DFT results

| Compound | Symmetry | Theory | Electron band mass [m_0] |
|---|---|---|---|
| orthorhombic barium cobaltite (BaCoO$_{3}$) | Cmcm | r²SCAN+U | 1.80 |
| orthorhombic Gd$_{3}$InO$_{6}$ | Cmc2$_{1}$ | r²SCAN | 0.50 |